At the r2SCAN + T-matrix and Boltzmann transport level, the O_C defect in 3C-carborundum (charge +1, 1 unpaired electron, no free-carrier scattering, 1e20 defects/cm³) (remark: this method missed its lab check on dopants that give free carriers; leaves out scattering by the defect's spin or reorientation) shows a κ_lat at 300 K with the defects modeled as pure mass disorder of 499 W m-1 K-1.